{"compound": "methylated a-SiO₂ representing SiOCH, with surface densities of 2.8 nm⁻² for Si-CH₃ and 1.4 nm⁻² for OH", "system": "reaction O-H* + SiH4 → O-SiH3* + H2, in-plane cell area 1.45 nm²", "method": "rev-vdW-DF2//r2SCAN+rVV10", "remark": "not checked against measurements; one patch of a glass that a learned potential made; the slab may have a lower form", "ΔE, separated reactants → adsorbed products [eV]": -0.96, "overall reaction energy, separated reactants to separated products [eV]": -0.92, "byproduct desorption energy, E_des [eV]": 0.05}